L21 ZnNi2Ge, (100) surface, terminated by half a layer of Ni over ZnGe by r2SCAN -> outward relaxation of surface Ni atoms relative to the slab center -0.33 Å
hexagonal Al4SiC4, (11-20) surface, terminated by Al4SiC4 over Al4SiC4 by r2SCAN -> outward relaxation of surface Si atoms relative to the slab center -0.37 Å
Bi3Ba4 (I-43d), (100) surface, terminated by half a layer of Bi over 2 Ba by r2SCAN+rVV10 -> outward relaxation of surface Bi atoms relative to the slab center -1.48 Å
GaZr4N2 (Cmcm), (100) surface, terminated by GaZr4N2 over GaZr4N2 by r2SCAN -> outward relaxation of surface Ga atoms relative to the slab center 0.15 Å, outward relaxation of surface N atoms relative to the slab center -0.22 Å
Rb2CsSiF7 (P4/mbm), (110) surface, terminated by half a layer of Cs2F2 over Rb by r2SCAN -> outward relaxation of surface Cs atoms relative to the slab center -0.14 Å, outward relaxation of surface F atoms relative to the slab center -0.22 Å
GaLa3OS5 (Pnma), (101) surface, terminated by LaGaS2 over S by r2SCAN -> outward relaxation of surface Ga atoms relative to the slab center -0.27 Å, outward relaxation of surface La atoms relative to the slab center -0.49 Å
W4ZrO12 (I4/mmm), (301) surface, terminated by O over half a layer of W and 2 O by r2SCAN -> outward relaxation of surface O atoms relative to the slab center 0.64 Å
Bi2TmO4Br (P4/mmm), (102) surface, terminated by O over O and Bi by r2SCAN -> outward relaxation of surface O atoms relative to the slab center -0.27 Å
AgInS2 (Pna21), (110) surface, ending in AgS over AgS and InS by r2SCAN -> outward relaxation of surface S atoms relative to the slab center 0.28 Å, outward relaxation of surface Ag atoms relative to the slab center -0.65 Å
Mo3Te4 (R-3), (11-20) surface, ending in Te over Te by r2SCAN -> outward relaxation of surface Te atoms relative to the slab center -0.08 Å
Sn2La5O12 (C2/m), (11-2) surface, terminated by O over SnO4, O and 5 La by r2SCAN -> outward relaxation of surface O atoms relative to the slab center 0.00 Å
Al2Te5 (C2/m), (10-1) surface, terminated by half a layer of Te over Te and Te by r2SCAN+rVV10 -> outward relaxation of surface Te atoms relative to the slab center -0.53 Å
LaCrGe3 (P63/mmc), (10-11) surface, ending in half a plane of Cr over La by r2SCAN -> outward relaxation of surface Cr atoms relative to the slab center -0.34 Å
Ca5Ga2Sb6 (Pbam), (110) surface, ending in Ga over Sb by r2SCAN+rVV10 -> outward relaxation of surface Ga atoms relative to the slab center -0.52 Å
CdTmCsTe3 (Cmcm), (010) surface, terminated by half a layer of Cs over 2 Te by r2SCAN+rVV10 -> outward relaxation of surface Cs atoms relative to the slab center -0.34 Å
In3Te4 (R-3m), (10-14) surface, terminated by half a layer of In over Te by r2SCAN+rVV10 -> outward relaxation of surface In atoms relative to the slab center -0.01 Å
Ta5S8 (P6_3/mmc), (0001) surface, terminated by half a layer of Ta over 4 S by r2SCAN -> outward relaxation of surface Ta atoms relative to the slab center -0.21 Å
Bi2Si3O9 (P6_3/m), (10-11) surface, terminated by SiO over O by r2SCAN -> outward relaxation of surface Si atoms relative to the slab center -1.21 Å, outward relaxation of surface O atoms relative to the slab center 0.12 Å
ZnSc2Y (Immm), (011) surface, terminated by half a layer of Y over Sc by r2SCAN -> outward relaxation of surface Y atoms relative to the slab center -0.20 Å
Zr3Pt4 (R-3), (10-11) surface, ending in half a plane of Zr2Pt over Pt by r2SCAN -> outward relaxation of surface Pt atoms relative to the slab center -0.02 Å
AgYBaSe3 (P2_1/m), (001) surface, terminated by Se over YSe by r2SCAN+rVV10 -> outward relaxation of surface Se atoms relative to the slab center 0.05 Å
LaPt2Zn3 (P6/mmm), (10-11) surface, ending in half a plane of Zn over Pt by r2SCAN -> outward relaxation of surface Zn atoms relative to the slab center -0.13 Å
SnGaMn (I4/mmm), (101) surface, terminated by half a layer of Ga over half a layer of Mn, half a layer of Ga and Sn by r2SCAN -> outward relaxation of surface Ga atoms relative to the slab center -0.18 Å
PdBaNaH3 (P6_3/mmc), (10-10) surface, terminated by BaPdH over 2 H by r2SCAN -> outward relaxation of surface Ba atoms relative to the slab center -0.12 Å, outward relaxation of surface Pd atoms relative to the slab center -0.54 Å, outward relaxation of surface H atoms relative to the slab center -0.03 Å